Calculated properties

With GW (G0W0 from r2SCAN), we obtain for tetragonal NiCa2N2 (No. 139) a calculated band-gap energy of 1.84 eV.

Calculations on orthorhombic Al4Pd2LaCa (No. 38) with r2SCAN yield a G-modulus of 33.9 GPa, an E-modulus of 87.5 GPa, a Poisson ratio (ν) of 0.29, a D_calc of 4.96 g/cm³, a bulk modulus of 65.2 GPa and a universal anisotropy factor AU of 1.1.

With r2SCAN+U, we obtain for monoclinic UNaRb2Br6 (No. 14) a bromine 4p band centre (filled states only, valence band top at zero) of -3.28 eV.

Calculations on monoclinic NpU2Rb3Se6 (No. 12) with r2SCAN+rVV10 yield a splitting between the top valence band and the next same-spin band of 0.02 eV.

With r2SCAN shifted to the HSE06 gap, we obtain for rhombohedral La6TeO12 (No. 148) a static refractive index n(0) of 1.96, an ε_inf of 3.85, a refractive index n (λ = 589 nm) of 2.00, a long-wavelength refractive-index anisotropy of 0.014, a birefringence (λ = 589 nm) of 0.014 and an Abbe value of 39.

With r2SCAN+U shifted to the HSE06 gap, we obtain for monoclinic MnBe2Cl6 (No. 15) a refractive index along the b axis at 589 nm of 1.70, a refractive index (589 nm, 42° from c) of 1.70 and a refractive index at 589 nm in a direction 18° from the a axis of 1.71.

With HSE06, we obtain for monoclinic C22H34Cu2I2O4S4 (No. 12) a calculated band-gap energy of 3.59 eV.

Calculations on tetragonal GaIrFe4 (No. 123) with r2SCAN yield a DOS at EF with SOC of 0.50 per eV per atom.

Calculations on cubic VYF6 (No. 225) with r2SCAN+U yield a magnetic moment of 0.25 μB/atom.

Calculations on NbTe2 (R-3m) with r2SCAN+rVV10 yield a saturation magnetisation μ_0M_s of 0.001 T and a spin polarization at the Fermi level of 3 %.

Calculations on cubic Ir7Mg (No. 225) with r2SCAN yield an elastic modulus c11 of 501 GPa, an elastic modulus c12 of 234 GPa and an elastic modulus c44 of 232 GPa.

Calculations on C15 Laves phase Rh2Ba with r2SCAN yield a Fermi-level DOS projected onto Ba 5d orbitals (per eV per Ba atom) of 0.15 and a Fermi-level DOS projected onto Rh 4d orbitals (per eV per Rh atom) of 1.04.

With r2SCAN, we obtain for monoclinic NbTa2U3C6 (No. 12) a mean U Bader volume of 16.6 Å3, a mean Ta Bader volume of 11.3 Å3, a mean Nb Bader volume of 11.4 Å3 and a mean C Bader volume of 12.0 Å3.

With r2SCAN, we obtain for orthorhombic RhZr2Sc (No. 71) a ρλ product along the least favorable axis of 19.7 ×10⁻¹⁶ Ω m².

Calculations on Heusler SnCuNi2 with r2SCAN yield a D_calc of 9.61 g/cm³.

Calculations on tetragonal GaVNi2 (No. 123) with r2SCAN yield an on-site magnetic moment m_Ni of 0.44 μB and an on-site magnetic moment m_V of 1.22 μB.